| formula | symmetry | functional | lightness (L*) | a* | CIELAB b* (+ yellow, − blue) | metric chroma C*ab |
|---|---|---|---|---|---|---|
| Ni3Ga2S2 | R-3m | r2SCAN meta-GGA | 72 | 0.00 | 3 | 3 |